First-principles data

Q: What does r2SCAN on r2SCAN+rVV10 geometries give for a surface O atom (bonded to 2 Hf, and to Si of the adsorbate; 0.4 Å below the adsorbate-free surface's top heavy atom) beside reacted SiMe3Cl (split into C3H9Si (on O) and Cl (on Hf)) on pristine am-HfO2 surface (0.84 nm⁻² coverage) (remark: one small patch, and a learned potential made the glass; other products may be lower)?
A: The Bader charge of O (ground state) is -1.50 e and the Bader charge of O (with the core hole, counting its charge) is -0.89 e.